First-principles data

With PET-OMat-S+D3(BJ) (machine-learned potential), we obtain for Sb replacing Sn (SbSn) (site 1 of 3) in TiSn3S3Se5 (P3m1) (1 out of 9) a substitution energy of 0.9 eV.